Calculated properties

CaZnUO5 (space group P-1); r2SCAN; volume 14.3 Å³/atom
MgZnS2 (space group I-42d); HSE06; calculated band gap 3.98 eV
Ag3Cd2Al3O8 (space group P-4); r2SCAN; net moment 0.00 μB/atom
(101) Na2SnO3 surface (space group C2/c); r2SCAN; surface energy 0.81 J/m2
FeAu (space group P4/mmm); r2SCAN with spin-orbit coupling in second variation; orbital moment of the most magnetic atom in r2SCAN 0.028 μB
MgTi3O4 (space group R-3); r2SCAN+U; energy of formation -2.65 eV/atom
ZrMnSb (space group F-43m); r2SCAN; net moment 0.66 μB/atom
VS (space group Pmmn); r2SCAN; shear modulus 62 GPa; Young's modulus 151 GPa
L10 NiPd (space group P4/mmm); PBEsol; net moment 0.54 μB/atom
NaZnAl2N3 (space group Pmn21); r2SCAN; density 3.70 g/cm³; energy above competing phases 110 meV/atom; cohesive energy 4.32 eV/atom
orthorhombic perovskite CaVO3; r2SCAN+U; density 4.28 g/cm³; energy above competing phases -2 meV/atom; vs measured: density = 4.291 g/cm³ (perovskite type, X-ray cell volume)
ScIn3N4 (space group P63mc); r2SCAN; net moment 0.00 μB/atom
Ti3O2 (space group C2/m); r2SCAN+U; volume 11.7 Å³/atom
AlSi6 (space group R-3m); r2SCAN; density 2.28 g/cm³; energy above competing phases 126 meV/atom; cohesive energy 4.39 eV/atom; states at Fermi level 0.21 per eV per atom
NiInC (space group P42/mmc); r2SCAN; volume 14.3 Å³/atom
ScGeIF5 (space group Cm), start: HSE06; G0W0 from HSE06; least direct gap by G0W0 from HSE06 5.18 eV; excess of the least direct gap over the band gap by G0W0 from HSE06 0.16 eV
Bi3NiO6 (space group P-1); r2SCAN+U+rVV10; density 8.52 g/cm³; energy above competing phases 59 meV/atom
GdBiO3 (space group P63/mmc); r2SCAN; volume 16.8 Å³/atom
(101) stannite Cu2ZnSiS4 surface (space group I-42m); r2SCAN; surface energy 0.65 J/m2
Cs4MnCl6 (space group R-3c), (11-23) surface; r2SCAN+U+rVV10; surface energy 0.30 J/m2
Ti15CrAl16 (space group P4/mmm), double counting: fixed, bands: pbesol, kelvin: 600; PBEsol+DMFT at 600 K with a fixed double counting; magnetic ions' share of the states at the poorer edge of the gap by DMFT, taken as 0 if there is no gap or a wide band sets it 0.00 %
NdZr3Ta2 (space group P4/mmm); r2SCAN; density 9.24 g/cm³; energy above competing phases 232 meV/atom; states at Fermi level 1.47 per eV per atom
Na2MnO4 (space group Cmcm); r2SCAN+U; energy of formation -1.60 eV/atom; vs measured: Na2MnO4 (phase not stated): formation enthalpy = -1146 kJ/mol
rock-salt SnS (space group Fm-3m); r2SCAN+rVV10; bulk modulus 61 GPa; vs measured: SnS (alpha): bulk modulus = 36.6 GPa